TM gives the (100) surface of YRh2Sn in I4/mmm (8.9 Å film) a density of states N(E) averaged over approximately E_F ± 0.2 eV of 0.399 states/eV per atom. hybrid DFT (HSE06) predicts that the (110) surface of Y5InAl4 in P4/mmm (10.1 Å film) has a density of states N(E) averaged over approximately E_F ± 0.2 eV of 0.392 states/eV per atom. DFT (PBEsol) gives a (110) film of ZrTaRu (with a thickness of about 11 Å) a density of states N(E) averaged over approximately E_F ± 0.2 eV of 0.839 states/eV per atom. HISS predicts that the (110) Sc5RhPd4 surface in P4/mmm (d_slab = 9.2 Å) (remark: doubtful: the average over energy may be far from the value at the Fermi level itself, and can even change the other way) has a density of states N(E) averaged over approximately E_F ± 0.2 eV of 0.424 states/eV per atom. vdW-DF2 predicts that the (001) Cu3ZnAl2 surface in Imma (d_slab = 18.8 Å) has a density of states N(E) averaged over approximately E_F ± 0.2 eV of 0.221 states/eV per atom. hybrid DFT (HSE06) predicts that the (101) surface of Hf2Ti4In2C in I4/mmm (9.8 Å film) has a density of states N(E) averaged over approximately E_F ± 0.2 eV of 0.758 states/eV per atom. AM05 gives the (100) YNbN2 surface in Pnma (d_slab = 11.2 Å) a density of states N(E) averaged over approximately E_F ± 0.2 eV of 0.360 states/eV per atom. DFT (r2SCAN) predicts that CoPtCu2 in I-4m2 (remark: doubtful: the run may have ended in a false, metastable or unconverged electronic or spin state) has a density of states N(E) averaged over approximately E_F ± 0.2 eV of 1.050 states/eV per atom, a mean Fermi speed of 2.583 10⁵ m/s, a spin polarization near E_F of -75.64 % and a maximum atom-resolved spin moment of 2.108 μ_B.